Relaxed structures from a DFT study of SiMe3Cl adsorbed on zinc-blende ZnS(110), with one H2S for each top Zn, a third of them split into SH and H

They can include metastable forms and reference structures, such as a clean host or a free molecule. Learned potentials proposed many of the starting structures, and made any amorphous part.

A slab (C3ClH21S36SiZn30), relaxed in r2SCAN+rVV10 with the first 24 atoms held:
92
Lattice="11.3905 0 0 0 10.7391 0 0 0 31" pbc="T T F"
S 1.895 3.932 5.009
S 5.694 3.935 5.002
S 9.492 3.94 5
S 1.895 9.301 5.009
S 5.688 9.309 5
S 9.487 9.304 5.002
Zn 0.001 4.998 5.58
Zn 3.793 4.993 5.576
Zn 7.592 4.996 5.572
Zn 3.789 10.368 5.58
Zn 7.589 10.366 5.572
Zn 11.387 10.363 5.576
Zn 5.689 2.686 6.943
Zn 9.492 2.686 6.937
Zn 5.689 8.055 6.937
Zn 9.491 8.056 6.943
Zn 1.89 2.691 6.958
Zn 1.901 8.06 6.958
S 3.791 1.343 7.074
S 7.591 1.341 7.067
S 11.386 1.336 7.069
S -0.001 6.712 7.073
S 3.794 6.706 7.069
S 7.59 6.71 7.067
S 1.894 4.003 8.92
S 5.707 4.013 8.903
S 9.491 3.997 8.92
S 1.882 9.384 8.912
S 5.693 9.364 8.914
S 9.486 9.36 8.928
Zn 3.791 5.35 8.98
Zn 7.615 5.369 8.977
Zn 11.383 5.356 8.983
Zn 3.802 10.713 8.976
Zn 7.594 10.717 8.973
Zn 11.361 10.732 8.979
Zn 5.691 2.599 10.73
Zn 1.898 7.983 10.75
S 11.378 1.356 10.844
S 7.598 6.731 10.849
S 3.783 1.323 10.853
S 7.604 1.308 10.872
Zn 1.898 2.723 10.867
Zn 9.468 2.725 10.876
S 3.803 6.7 10.858
S 11.376 6.69 10.88
Zn 5.687 8.098 10.874
Zn 9.51 8.104 10.898
S 5.621 4.126 12.558
S 1.962 9.515 12.583
Zn 11.352 5.181 12.658
Zn 7.682 5.331 12.668
Zn 7.651 10.559 12.672
Zn 11.292 10.724 12.693
Zn 4.021 0.093 12.819
S 1.862 3.928 12.807
Zn 3.573 5.448 12.815
S 5.738 9.311 12.82
S 9.437 3.914 12.852
S 9.55 9.284 12.88
H 5.533 3.307 13.628
H 1.985 8.701 13.659
H 0.706 2.494 13.955
H 6.9 7.791 14.016
H 8.114 2.337 14.143
H 10.93 7.65 14.248
H 4.202 7.735 14.225
S 0.165 1.415 14.629
H 6.312 1.507 14.64
S 7.651 1.189 14.715
S 3.958 1.396 14.691
S 11.343 6.456 14.748
S 7.384 6.68 14.668
S 3.659 6.62 14.759
H 1.292 6.769 14.764
H 6.1 6.286 14.933
H 1.415 0.995 14.959
H 4.327 0.397 15.514
H 9.719 10.214 16.161
H 9.614 8.463 16.361
Cl 1.545 9.349 16.43
C 9.765 9.405 16.891
H 8.93 9.536 17.585
Si 11.369 9.421 17.825
H 0.133 1.127 18.109
H 0.097 7.007 18.297
C 0.203 0.264 18.773
C 0.169 7.916 18.896
H 1.175 0.294 19.267
H 1.134 7.911 19.406
H 10.819 0.363 19.538
H 10.774 7.885 19.655

A slab (C3ClH21S36SiZn30), relaxed in r2SCAN+rVV10 with the first 24 atoms held:
92
Lattice="11.3905 0 0 0 10.7391 0 0 0 31" pbc="T T F"
S 1.895 3.932 5.009
S 5.694 3.935 5.002
S 9.492 3.94 5
S 1.895 9.301 5.009
S 5.688 9.309 5
S 9.487 9.304 5.002
Zn 0.001 4.998 5.58
Zn 3.793 4.993 5.576
Zn 7.592 4.996 5.572
Zn 3.789 10.368 5.58
Zn 7.589 10.366 5.572
Zn 11.387 10.363 5.576
Zn 5.689 2.686 6.943
Zn 9.492 2.686 6.937
Zn 5.689 8.055 6.937
Zn 9.491 8.056 6.943
Zn 1.89 2.691 6.958
Zn 1.901 8.06 6.958
S 3.791 1.343 7.074
S 7.591 1.341 7.067
S 11.386 1.336 7.069
S -0.001 6.712 7.073
S 3.794 6.706 7.069
S 7.59 6.71 7.067
S 1.892 4.003 8.92
S 5.704 4.013 8.903
S 9.489 3.997 8.92
S 1.88 9.383 8.912
S 5.69 9.364 8.914
S 9.484 9.361 8.927
Zn 3.788 5.35 8.98
Zn 7.612 5.368 8.977
Zn 11.381 5.356 8.983
Zn 3.799 10.714 8.977
Zn 7.591 10.717 8.974
Zn 11.359 10.733 8.979
Zn 5.685 2.6 10.731
S 11.374 1.356 10.844
S 7.593 6.73 10.848
Zn 1.894 7.983 10.751
S 3.778 1.322 10.855
S 7.598 1.31 10.872
Zn 1.894 2.725 10.87
Zn 9.464 2.724 10.875
S 3.799 6.7 10.858
S 11.372 6.69 10.881
Zn 5.682 8.098 10.873
Zn 9.505 8.102 10.894
S 5.611 4.127 12.56
S 1.957 9.512 12.585
Zn 11.344 5.183 12.66
Zn 7.674 5.329 12.667
Zn 7.645 10.561 12.671
Zn 11.287 10.721 12.69
Zn 4.014 0.092 12.82
S 1.854 3.929 12.81
Zn 3.562 5.452 12.819
S 5.733 9.312 12.82
S 9.43 3.913 12.85
S 9.543 9.284 12.875
H 5.526 3.307 13.63
H 1.982 8.698 13.661
H 0.686 2.491 13.955
H 6.895 7.789 14.018
H 8.105 2.339 14.142
H 4.203 7.741 14.213
H 10.9 7.644 14.261
S 0.158 1.407 14.629
H 6.306 1.506 14.641
S 7.645 1.191 14.715
S 3.946 1.387 14.697
S 7.371 6.674 14.668
S 11.324 6.451 14.752
S 3.646 6.637 14.755
H 1.268 6.779 14.77
H 6.084 6.285 14.927
H 1.414 0.999 14.953
H 4.316 0.384 15.515
H 9.617 9.954 15.965
H 9.533 8.271 16.486
Cl 1.435 9.349 16.496
C 9.642 9.299 16.837
H 8.773 9.535 17.458
H 11.205 1.25 17.811
Si 11.202 9.52 17.817
C 11.308 0.475 18.572
H 0.02 7.193 18.599
H 0.871 0.624 19.082
C 0.024 8.173 19.079
H 10.507 0.612 19.303
H 0.964 8.281 19.622
H 10.597 8.199 19.804

A slab (C3ClH21S36SiZn30), relaxed in r2SCAN+rVV10 with the first 24 atoms held:
92
Lattice="11.3905 0 0 0 10.7391 0 0 0 31" pbc="T T F"
S 1.895 3.932 5.009
S 5.694 3.935 5.002
S 9.492 3.94 5
S 1.895 9.301 5.009
S 5.688 9.309 5
S 9.487 9.304 5.002
Zn 0.001 4.998 5.58
Zn 3.793 4.993 5.576
Zn 7.592 4.996 5.572
Zn 3.789 10.368 5.58
Zn 7.589 10.366 5.572
Zn 11.387 10.363 5.576
Zn 5.689 2.686 6.943
Zn 9.492 2.686 6.937
Zn 5.689 8.055 6.937
Zn 9.491 8.056 6.943
Zn 1.89 2.691 6.958
Zn 1.901 8.06 6.958
S 3.791 1.343 7.074
S 7.591 1.341 7.067
S 11.386 1.336 7.069
S -0.001 6.712 7.073
S 3.794 6.706 7.069
S 7.59 6.71 7.067
S 1.895 4.002 8.924
S 5.708 4.016 8.901
S 9.491 3.997 8.92
S 1.88 9.381 8.914
S 5.691 9.364 8.913
S 9.49 9.359 8.931
Zn 3.79 5.349 8.979
Zn 7.616 5.37 8.977
Zn 11.385 5.355 8.985
Zn 3.799 10.712 8.973
Zn 7.594 10.714 8.971
Zn 11.362 10.736 8.981
Zn 5.691 2.607 10.731
Zn 1.896 7.966 10.743
S 3.784 1.33 10.841
S 11.383 1.366 10.842
S 7.597 6.739 10.845
S 7.603 1.312 10.866
Zn 1.904 2.744 10.891
Zn 9.467 2.729 10.88
S 3.804 6.694 10.858
S 11.378 6.67 10.895
Zn 5.68 8.099 10.872
Zn 9.52 8.092 10.894
S 5.612 4.139 12.555
S 1.972 9.503 12.574
Zn 11.364 5.134 12.674
Zn 7.674 5.335 12.659
Zn 7.653 10.564 12.657
Zn 11.305 10.719 12.664
Zn 4.017 0.097 12.795
Zn 3.529 5.433 12.812
S 5.739 9.322 12.818
S 1.862 3.887 12.858
S 9.418 3.915 12.853
S 9.554 9.29 12.875
H 5.545 3.322 13.627
H 2.013 8.688 13.651
H 6.894 7.805 14.014
H 8.162 2.335 14.125
H 10.893 7.646 14.185
H 4.215 7.742 14.177
H 1.582 1.464 14.607
H 6.355 1.536 14.642
S 7.68 1.194 14.706
S 0.211 1.309 14.67
S 3.901 1.428 14.651
S 11.32 6.475 14.728
S 3.637 6.657 14.734
S 7.376 6.693 14.666
H 1.265 6.805 14.736
H 6.091 6.301 14.928
H 0.335 0.218 15.459
H 4.164 0.424 15.51
H 9.593 8.998 16.103
Cl 1.423 9.212 16.816
H 9.653 10.601 16.847
C 9.647 9.529 17.056
H 8.729 9.311 17.609
H 10.882 6.586 17.748
Si 11.127 9.022 18.058
C 11.04 7.25 18.599
H 0.137 0.462 19.148
H 0.569 6.945 19.104
H 10.209 7.113 19.296
C 0.018 10.172 19.49
H 0.913 9.895 20.049
H 10.558 10.14 20.175

A slab (C3ClH21S36SiZn30), relaxed in r2SCAN+rVV10 with the first 24 atoms held:
92
Lattice="11.3905 0 0 0 10.7391 0 0 0 31" pbc="T T F"
S 1.895 3.932 5.009
S 5.694 3.935 5.002
S 9.492 3.94 5
S 1.895 9.301 5.009
S 5.688 9.309 5
S 9.487 9.304 5.002
Zn 0.001 4.998 5.58
Zn 3.793 4.993 5.576
Zn 7.592 4.996 5.572
Zn 3.789 10.368 5.58
Zn 7.589 10.366 5.572
Zn 11.387 10.363 5.576
Zn 5.689 2.686 6.943
Zn 9.492 2.686 6.937
Zn 5.689 8.055 6.937
Zn 9.491 8.056 6.943
Zn 1.89 2.691 6.958
Zn 1.901 8.06 6.958
S 3.791 1.343 7.074
S 7.591 1.341 7.067
S 11.386 1.336 7.069
S -0.001 6.712 7.073
S 3.794 6.706 7.069
S 7.59 6.71 7.067
S 1.894 4.003 8.919
S 5.708 4.013 8.901
S 9.492 3.996 8.921
S 1.882 9.382 8.914
S 5.694 9.364 8.914
S 9.487 9.358 8.928
Zn 3.791 5.348 8.976
Zn 7.616 5.368 8.977
Zn 11.383 5.357 8.984
Zn 3.801 10.712 8.975
Zn 7.595 10.717 8.974
Zn 11.361 10.731 8.979
Zn 5.695 2.597 10.725
S 3.783 1.326 10.848
S 11.378 1.353 10.845
S 7.599 6.73 10.85
Zn 1.898 7.983 10.755
S 7.606 1.306 10.875
Zn 1.895 2.722 10.866
Zn 9.47 2.724 10.878
S 3.805 6.701 10.85
S 11.378 6.687 10.884
Zn 5.689 8.099 10.875
Zn 9.513 8.101 10.897
S 5.63 4.12 12.553
S 1.966 9.518 12.587
Zn 11.35 5.184 12.668
Zn 7.689 5.329 12.669
Zn 7.655 10.557 12.676
Zn 11.292 10.724 12.696
Zn 4.021 0.104 12.815
S 1.858 3.924 12.809
Zn 3.578 5.426 12.787
S 5.735 9.315 12.822
S 9.44 3.91 12.856
S 9.553 9.279 12.878
H 5.537 3.296 13.62
H 2.004 8.716 13.672
H 0.733 2.463 13.963
H 6.911 7.791 14.013
H 8.159 2.306 14.18
H 4.231 7.726 14.171
H 10.873 7.642 14.279
S 0.149 1.408 14.637
S 7.675 1.158 14.734
S 3.971 1.411 14.683
H 6.346 1.504 14.652
S 3.679 6.62 14.717
S 7.391 6.681 14.669
S 11.325 6.456 14.763
H 1.26 6.803 14.753
H 6.104 6.283 14.916
H 1.378 0.964 15.004
H 4.347 0.399 15.487
Cl 1.562 9.41 16.472
H 4.762 8.548 16.655
H 2.627 6.338 17.426
C 4.52 9 17.618
H 4.751 10.067 17.578
Si 2.738 8.715 18.066
C 2.336 6.919 18.302
H 5.17 8.55 18.372
H 1.266 6.778 18.471
H 2.872 6.523 19.168
H 2.414 0.052 19.368
C 2.245 9.728 19.544
H 1.189 9.588 19.784
H 2.832 9.431 20.418

A slab (C3ClH21S36SiZn30), relaxed in r2SCAN+rVV10 with the first 24 atoms held:
92
Lattice="11.3905 0 0 0 10.7391 0 0 0 31" pbc="T T F"
S 1.895 3.932 5.009
S 5.694 3.935 5.002
S 9.492 3.94 5
S 1.895 9.301 5.009
S 5.688 9.309 5
S 9.487 9.304 5.002
Zn 0.001 4.998 5.58
Zn 3.793 4.993 5.576
Zn 7.592 4.996 5.572
Zn 3.789 10.368 5.58
Zn 7.589 10.366 5.572
Zn 11.387 10.363 5.576
Zn 5.689 2.686 6.943
Zn 9.492 2.686 6.937
Zn 5.689 8.055 6.937
Zn 9.491 8.056 6.943
Zn 1.89 2.691 6.958
Zn 1.901 8.06 6.958
S 3.791 1.343 7.074
S 7.591 1.341 7.067
S 11.386 1.336 7.069
S -0.001 6.712 7.073
S 3.794 6.706 7.069
S 7.59 6.71 7.067
S 1.895 4.002 8.931
S 5.699 4.014 8.897
S 9.495 4.006 8.912
S 1.883 9.383 8.911
S 5.692 9.362 8.914
S 9.49 9.353 8.929
Zn -0.001 5.364 8.989
Zn 3.788 5.356 8.984
Zn 7.606 5.363 8.974
Zn 3.802 10.714 8.977
Zn 7.595 10.712 8.97
Zn 11.362 10.731 8.975
Zn 5.684 2.616 10.735
S 11.385 1.361 10.837
Zn 9.469 2.716 10.849
S 7.586 6.715 10.848
Zn 1.905 7.998 10.761
S 3.784 1.321 10.858
S 7.598 1.323 10.854
Zn 1.913 2.727 10.886
S 3.799 6.703 10.863
S 11.387 6.685 10.905
Zn 5.684 8.1 10.88
Zn 9.494 8.081 10.894
S 5.627 4.137 12.56
Zn 11.386 5.096 12.596
S 1.955 9.52 12.598
Zn 7.67 10.564 12.637
Zn 11.247 10.658 12.622
Zn 7.69 5.339 12.687
Zn 4.027 0.102 12.832
S 9.45 3.912 12.828
Zn 3.571 5.467 12.838
S 5.748 9.335 12.812
S 1.898 3.902 12.86
S 9.515 9.246 12.863
H 5.494 3.294 13.612
H 1.924 8.658 13.638
H 7.044 7.809 14.042
H 8.321 2.308 14.097
H 4.415 7.748 14.107
H 0.978 2.123 14.173
S 11.364 1.305 14.611
H 6.475 1.643 14.578
S 7.763 1.205 14.683
S 4.045 1.436 14.692
Cl 11.286 6.572 14.72
S 3.778 6.724 14.722
S 7.417 6.663 14.687
H 6.087 6.357 14.89
H 0.789 0.436 15.271
H 4.728 0.537 15.425
H 9.828 3.713 15.637
H 1.714 3.926 15.72
H 2.439 8.522 15.949
H 2.847 10.423 16.171
C 9.852 4.337 16.53
Si 11.332 5.452 16.545
C 1.546 4.532 16.612
H 8.927 4.914 16.574
H 2.389 5.218 16.713
S 1.945 9.553 16.679
H 9.886 3.679 17.403
H 1.542 3.865 17.48
H 10.335 7.391 17.706
C 11.194 6.739 17.873
H 0.699 7.358 17.939
H 11.059 6.244 18.839
